DFT results

DFT-HSE06 predicts that the Gaᵢ–Ca(Ga) complex in alpha-GaN (remark: shallow levels aren't counted) has a highest thermodynamically stable charge state of 2 e and a min. stable charge state of 0 e.
DFT-r2SCAN predicts that the (110) surface plane of alumotantite (TaAlO₄) (O termination above Al) has an energy of filled surface states above the top of the valence band of 0.11 eV and a mean in-plane tensile surface stress of -1.4 N/m.
r2SCAN with HSE06 band edges gives interstitial H in Sr2BiScO6 (P21/c) (in the growth that favours it most) (remark: further charges may be stable) a formation energy with the Fermi level at midgap of 0.42 eV.
r2SCAN with HSE06 band edges predicts that Cᵢ in 2H-SiC (in the growth limit that most favours this defect) has a formation energy in the +2 charge state with the Fermi level at the valence band maximum of 4.01 eV, a formation energy in the +1 charge state with the Fermi level at the valence band maximum of 4.86 eV, a formation energy in the 0 charge state with the Fermi level at the valence band maximum of 6.34 eV, a formation energy in the -1 charge state with the Fermi level at the valence band maximum of 9.12 eV and a formation energy in the -2 charge state with the Fermi level at the valence band maximum of 12.10 eV.